Task: estimate the r²SCAN+rVV10//rev-vdW-DF2 result for Co(cyclo[C(CHCH3)CHCHCHCH])* → Co* + cyclo[C(CHCH3)CHCHCHCH]* on Al/Co-terminated CoAl(110) (remark: the same calculation in rev-vdW-DF2 missed its lab check; the energy of spin polarization is rev-vdW-DF2's; the program warned about an electronic state; may be too high, as its change with spin is borrowed; the barrier may be far too high, as the path may not begin at the reactant's lowest pose; the slab's lower magnetic state isn't used).
Answer: energy barrier for the surface reaction from the adsorbed initial state 1.25 eV

Q: What does a collision-limit estimate on CCSD(T)//PBE0-D3(BJ) give for the gas-phase reaction AlH2(SiMe3) → AlH2 + SiMe3 (remark: not checked against measurements)?
A: The log10 of an upper bound on the high-pressure rate constant in s⁻¹ at 200 °C is -14.0, the log10 of an upper bound on the high-pressure rate constant in s⁻¹ at 300 °C is -8.6 and the log10 of an upper bound on the high-pressure rate constant in s⁻¹ at 400 °C is -4.7.

Task: estimate the RPBE//rev-vdW-DF2 result for the dissociation of adsorbed CH2CHCH2 into adsorbed CH2CHCH and H on Mo(110).
Answer: energy barrier for the surface reaction from the adsorbed initial state 0.57 eV

Q: What does r2SCAN give for an In atom (neighbours O at 2.07, 2.08, 2.16, 2.41 and 2.61 Å; H at 1.92 Å; nearest metal Zn at 3.24 Å; 1.92 Å from the defect) at an O vacancy holding one H (charge +1; as H on metal; the missing O was bonded to 3 In; nearest metals In at 2.0 Å, In at 2.0 Å, In at 2.2 Å, Ga at 3.5 Å and Zn at 3.7 Å) in amorphous multicomponent oxide with In, Ga and Zn cations in a mole ratio of 3:1:2 (remark: such values missed their lab check, which had only other elements; a learned potential made the glass; the sign means little, as η is near 1)?
A: The ¹¹⁵In nuclear quadrupole coupling constant (C_Q) is -137 MHz and the asymmetry parameter of the nuclear quadrupole interaction is 0.90.

Q: What does scalar-relativistic r²SCAN give for an isolated pair of neutral Si and Xe atoms (lowest electronic state found, positive if the Xe end is positive)?
A: The μ(R = 0.25 Å) is 1.35 D, the μ(R = 0.3 Å) is 1.43 D, the μ(R = 0.35 Å) is -4.11 D, the μ(R = 0.4 Å) is -2.70 D, the μ(R = 0.45 Å) is -1.84 D and the μ(R = 0.5 Å) is -2.39 D.

Q: What does RPBE//rev-vdW-DF2 give for Al(C2H5)F2* on Al-terminated Al3Ta(110) (remark: the same calculation in rev-vdW-DF2 missed its lab check on binding energies)?
A: The ΔG_ads (harmonic approximation, 200 °C, 10 Pa) is 0.04 eV, the ΔG_ads (harmonic approximation, 300 °C, 10 Pa) is 0.32 eV and the ΔG_ads (harmonic approximation, 400 °C, 10 Pa) is 0.60 eV.

Task: estimate the rev-vdW-DF2 result for an adlayer of N(CH3)2 on Si-terminated C54-TiSi2(111) (1.36 nm² cell) (remark: not checked against measurements; the surface itself rearranges).
Answer: average formation energy ΔE_form per adsorbed species at 5.9 adsorbates/nm², with gaseous CH4, NH3 and H2 as references 1.56 eV

Task: estimate the transition-state theory on optB88-vdW//r²SCAN+rVV10 result for the reaction O-H* + HfCl4 → O-HfCl3* + HCl at a full inhibitor layer of bis(dimethylamino)dimethylsilane (bound by SiMe2(NMe2)2 + H* → SiC4H12N* + C2H7N; 2.0 per nm²), less one molecule per cell, on amorphous TiO2 with 4.1 OH per 100 Å² of surface (1.46 nm² slab cell, gas phase at 10 Pa) (remark: not checked against measurements; from a constrained structure, not a true saddle; one patch of a glass that a learned potential made; with estimated vibrations).
Answer: Arrhenius parameter Ea for the rate constant from the adsorbed state at 250 °C 0.39 eV, log10 of the first-order rate constant for reaction of the adsorbed species, in s⁻¹, at 250 °C 9.4 and base-10 logarithm of the reactive sticking coefficient, 250 °C 0.0